Computed values

a-Fe₀.₆₇Ta₀.₀₅Si₀.₁₂B₀.₁₆ by r2SCAN (remark: a learned potential made the glass; this method failed its lab check) -> vibrational thermal conductivity at 300 K 0.78 W/(m K)
a-Mo₀.₅₄Fe₀.₄P₀.₀₆ by r2SCAN (remark: a learned potential made the glass; some cells are partly ordered; this method failed its lab check) -> vibrational thermal conductivity at 300 K 0.75 W/(m K)
a-Fe₀.₅₆Co₀.₂₇B₀.₁₇ by r2SCAN (remark: a learned potential made the glass; this method failed its lab check) -> vibrational thermal conductivity at 300 K 0.90 W/(m K)